Calculated properties

We ran r²SCAN+rVV10 shifted to the HSE06 gap on MgZn2Cl6 (space group Ibam) and found that its refractive index n (λ → ∞) is 1.66, its optical dielectric constant is 2.77, its n(589 nm) is 1.69, its long-wavelength refractive-index anisotropy is 0.023, its birefringence at a wavelength of 589 nm is 0.024 and its Abbe number (νd) is 45.

When triclinic C3S8 (space group P-1) is calculated with r²SCAN+rVV10 shifted to the HSE06 gap, the refractive index n (λ → ∞) is 2.35, the optical dielectric constant is 5.50, the n(589 nm) is 2.54, the long-wavelength refractive-index anisotropy is 0.615, the birefringence at a wavelength of 589 nm is 0.815 and the direct absorption edge (α = 1 μm⁻¹) is 2.61 eV.